Calculations on Ga1 N3 Ti4 [P63/mmc] with r²SCAN, for the best-conducting or the mean polarisation (remark: above a zero of ε1 at 1.20 eV that is too damped to count) yield an energy of the first plasmon for the polarisation of highest conductivity or averaged over polarisations of 13.70 eV.
Calculations on S1 Sc3 Se3 [Pm-3m] with r²SCAN+rVV10 yield a theoretical electronic band gap of 0.00 eV.